First-principles data

Task: estimate the PBEsol result for the (110) surface of plattnerite (O2Pb) (film 10.6 angstroms in thickness).
Answer: electron affinity 7.19 eV

Q: What does r²SCAN+D3(BJ) give for a sheet of monoclinic AsP5 (space group #8) (1 ML) (remark: doubtful)?
A: The electron affinity is 4.13 eV.

Q: What does PBEsol give for the (11-20) surface of CsICl6 (space group R-3m) (5.0 Å film)?
A: The electron affinity is 5.14 eV.

Task: estimate the r²SCAN result for tetragonal HgMgSe2 (110) (space group #122) (film 8.5 angstroms in thickness).
Answer: electron affinity 4.21 eV

Q: What does r²SCAN give for trigonal MgSi2SrZn2 (11-20) (space group #164) (film 4.2 angstroms in thickness)?
A: The electron affinity is 3.67 eV.

Task: estimate the GAM result for wolframite-type NbO4Sc (110) (space group #13) (film 7.3 angstroms in thickness).
Answer: electron affinity 3.52 eV

Task: estimate the HSEsol result for a (11-20) film of AsIn4P3 (slab thickness ca. 10 Å, Miller indices {110} referred to the underlying cubic lattice).
Answer: electron affinity 4.02 eV

Q: What does r²SCAN+D3(BJ) give for trigonal Cl2IK3 (11-20) (space group #164) (film 4.6 angstroms in thickness)?
A: The electron affinity is 1.12 eV.

Q: What does vdW-DF-cx give for monoclinic HfO4V (100) (space group #12) (film 12.1 angstroms in thickness)?
A: The electron affinity is 4.01 eV.

Task: estimate the r²SCAN+rVV10 result for the (100) surface of BaSrW2O8 (space group I-4m2) (7.8 Å film).
Answer: electron affinity 2.35 eV

Q: What does HISS give for rhombohedral CdHg2Se5Zn2 (11-20) (space group #160) (film 4.2 angstroms in thickness)?
A: The electron affinity is 3.62 eV.

Q: What does HSE06 give for triclinic SScSe (110) (space group #2) (film 11.5 angstroms in thickness)?
A: The electron affinity is 4.28 eV.

Q: What does HISS+SOC give for rhombohedral GaInP2 (11-20) (space group #166) (film 8.0 angstroms in thickness)?
A: The electron affinity is 3.88 eV.

Task: estimate the HSE06 result for rhombohedral In2Te3 (10-11) (space group #167) (film 9.2 angstroms in thickness) (remark: doubtful: this k-mesh is coarse for a metal).
Answer: electron affinity 4.84 eV

Task: estimate the MS2 result for rhombohedral Mg3O8V2 (0001) (space group #166) (film 4.6 angstroms in thickness).
Answer: electron affinity 3.32 eV

Task: estimate the r²SCAN+D3(BJ)+SOC result for a sheet of trigonal I2Mg (space group #156) (4 ML).
Answer: electron affinity 2.57 eV

Q: What does PBEsol give for orthorhombic CuFrO2 (100) (space group #63) (film 5.5 angstroms in thickness)?
A: The electron affinity is 2.08 eV.

Task: estimate the rev-vdW-DF2 result for a sheet of rhombohedral Ge6SnTe8 (space group #148) (2 ML).
Answer: electron affinity 5.13 eV

Q: What does r²SCAN give for a sheet of ScBi2SbSe6 (space group Cm) (1 layer) (remark: doubtful)?
A: The electron affinity is 4.75 eV.

Q: What does LDA give for rhombohedral Cd3MgSTe3 (11-20) (space group #160) (film 6.7 angstroms in thickness)?
A: The electron affinity is 3.86 eV.

Task: estimate the r²SCAN result for the (110) surface of Mg5ZnO6 (space group P-4m2) (7.9 Å film).
Answer: electron affinity 2.82 eV

Task: estimate the PBEsol+D3(BJ) result for cubic double perovskite Cl6Cs2InK (110) (film 15.4 angstroms in thickness).
Answer: electron affinity 3.08 eV

Task: estimate the PBEsol result for the (11-20) surface of InGa4AsSb4 (space group R3m) (4.3 Å film).
Answer: electron affinity 3.87 eV

Q: What does HSE06 give for cubic F3Pb (001) (space group #225) (film 18.0 angstroms in thickness)?
A: The electron affinity is 5.63 eV.